Simulation summary

| Compound | Symmetry | System | Theory | Remark | Result | measured |
|---|---|---|---|---|---|---|
| matlockite-type bismuthyl chloride | - | sheet, 2-layer stack | r2SCAN+D3(BJ) | - | calculated Eg (direct) 3.680 eV | bulk BiOCl (P4/nmm): smallest direct gap = 3.5 eV (298 K, optical absorption) |
| monoclinic HfZrS3Se | C2/m | sheet, 3-layer stack | HSE06+D3 | - | calculated Eg (direct) 1.581 eV | - |
| tetragonal YScInN3 (yttrium scandium indium nitride) | P4/nmm | (100) surface, t_film = 9.9 Å | HISS | - | calculated Eg (direct) 1.899 eV | - |
| Rb2NaRhBr6 | - | (10-10) film, about 13 Å thick (on the ordered crystal's own axes) | PBEsol | - | calculated Eg (direct) 1.596 eV | - |
| half-Heusler NaCdAs(110) | - | t_film = 13.8 Å | HSE06 | - | calculated Eg (direct) 0.652 eV | - |
| monoclinic In5NP2As2(010) | Cm | t_film = 4.1 Å | HISS | - | calculated Eg (direct) 2.670 eV | - |
| monoclinic Cd2ZnTe3 (cadmium zinc telluride) | C2 | - | HISS+SOC | - | calculated Eg (direct) 1.670 eV | - |
| MgTi3O6 | R-3 | - | HSE06 | - | calculated Eg (direct) 1.502 eV; hole effective mass (harmonic mean over directions) 2.364 m_0 | - |
| LaCuS2 | P3m1 | (11-20) surface, 10.1 Å film | r²SCAN | - | calculated Eg (direct) 1.953 eV | - |
| In2Ga4As3Sb3 | P31m | (10-10) surface, 19.1 Å film | HISS+SOC | - | calculated Eg (direct) 0.980 eV | - |
| rhombohedral RbIrTe2 (rubidium iridium telluride) | R-3m | - | HSE06 | - | calculated Eg (direct) 1.654 eV; hole effective mass (harmonic mean over directions) 0.600 m_0 | - |
| orthorhombic gallium tantalate(010) | Pnc2 | t_film = 11.6 Å | HSE06 | - | calculated Eg (direct) 4.910 eV | - |
| IrBiS | Pca21 | - | HSE06 | - | calculated Eg (direct) 1.689 eV; hole effective mass (harmonic mean over directions) 0.390 m_0 | - |
| monoclinic Sb3AsS6 | P21/m | sheet, layer number N = 1 | HSE06+D3(BJ) | - | calculated Eg (direct) 1.607 eV | - |
| orthorhombic ordered Mg0.5Cd0.5O(010) | Pmmn | t_film = 6.7 Å | r2SCAN+D3(BJ) | - | calculated Eg (direct) 2.128 eV | - |
| tetragonal ordered Sn0.8Ge0.2Se(100) | I4 | t_film = 13.9 Å | HSE06 | - | calculated Eg (direct) 0.687 eV | - |
| orthorhombic In5PAsSb3 | Imm2 | - | HSE06 | - | calculated Eg (direct) 0.233 eV | - |
| ScBi3S6 | P21/m | (010) surface, 7.7 Å film | PBEsol | - | calculated Eg (direct) 1.331 eV | - |
| Ga2SeS | R3m | - | r2SCAN+D3(BJ) | - | calculated Eg (direct) 1.746 eV | - |
| monoclinic Ag2CdSiS3Se(010) | Cm | t_film = 3.9 Å | HISS+SOC | - | calculated Eg (direct) 3.531 eV | - |
| orthorhombic KAs (potassium arsenide) | P212121 | - | HSE06 | - | calculated Eg (direct) 1.323 eV | - |
| arsenopyrite-type FeAsTe(010) | - | t_film = 6.0 Å | HSE06 | - | calculated Eg (direct) 1.417 eV | - |
| cubic radium fluoride | Fm-3m | - | HSE06 | - | calculated Eg (direct) 8.064 eV | - |
| cubic ordered Mg2Si0.25Sn0.75 | Pm-3m | - | HSE06 | - | calculated Eg (direct) 0.334 eV | - |
| Lu2Ge2O7 | C2/m | - | HSE06 | - | calculated Eg (direct) 5.741 eV | - |
| orthorhombic Zn2AlNO2(100) | Cmc21 | t_film = 4.7 Å | N12-SX | - | calculated Eg (direct) 3.551 eV | - |
| monoclinic strontium tellurate(001) | C2/c | t_film = 6.2 Å | HSE03 | - | calculated Eg (direct) 2.584 eV | - |
| orthorhombic Ti3MoC3 (titanium molybdenum carbide) | Cmcm | (001) surface, t_film = 4.3 Å | HSE12s | doubtful | calculated Eg (direct) 0.510 eV | - |
| trigonal Cs2SiH6(11-20) | P-3m1 | t_film = 8.6 Å | HSE06 | - | calculated Eg (direct) 2.626 eV | - |
| monoclinic BiAs3S6 | P21/m | - | HSE06+D3 | - | calculated Eg (direct) 1.582 eV | - |
| orthorhombic ordered FrBr0.8I0.2(100) | Immm | t_film = 10.5 Å | HSE06 | - | calculated Eg (direct) 4.150 eV | - |
| monoclinic TlHCl2 | P21/m | sheet, layer number N = 1 | HSE06 | - | calculated Eg (direct) 4.322 eV | - |